{"formula": "GaOBr", "sg": "Pca21, no. 29", "xc": "r²SCAN+D4", "theoretical difference between the minimum direct gap and the fundamental band gap of the freestanding monolayer [eV]": 0.02, "single-layer E_vac − E_VBM (E_vac − E_F for a metal) [eV]": 7.24, "vacuum level offset ΔE_vac between the two sides of an isolated layer [eV]": 0.00, "theoretical E_g(monolayer) − E_g(bulk) [eV]": 0.29, "areal magnetization of an isolated monolayer [μB per nm²]": 0}
{"formula": "AcCl2F", "sg": "P63/mmc", "xc": "optB86b-vdW", "theoretical difference between the minimum direct gap and the fundamental band gap of the freestanding monolayer [eV]": 0.11, "single-layer E_vac − E_VBM (E_vac − E_F for a metal) [eV]": 8.29, "vacuum level offset ΔE_vac between the two sides of an isolated layer [eV]": 0.00, "theoretical E_g(monolayer) − E_g(bulk) [eV]": 0.53, "areal magnetization of an isolated monolayer [μB per nm²]": 0}
{"formula": "Mg4O3F2", "sg": "P-3m1", "xc": "vdW-DF3-opt2", "theoretical difference between the minimum direct gap and the fundamental band gap of the freestanding monolayer [eV]": 0.00, "single-layer E_vac − E_VBM (E_vac − E_F for a metal) [eV]": 7.89, "vacuum level offset ΔE_vac between the two sides of an isolated layer [eV]": 0.00, "theoretical E_g(monolayer) − E_g(bulk) [eV]": 0.15, "areal magnetization of an isolated monolayer [μB per nm²]": 0}
{"formula": "InOBr", "sg": "Pmmn", "xc": "vdW-DF3-opt2", "theoretical difference between the minimum direct gap and the fundamental band gap of the freestanding monolayer [eV]": 0.10, "single-layer E_vac − E_VBM (E_vac − E_F for a metal) [eV]": 7.31, "vacuum level offset ΔE_vac between the two sides of an isolated layer [eV]": 0.00, "theoretical E_g(monolayer) − E_g(bulk) [eV]": 0.37, "areal magnetization of an isolated monolayer [μB per nm²]": 0}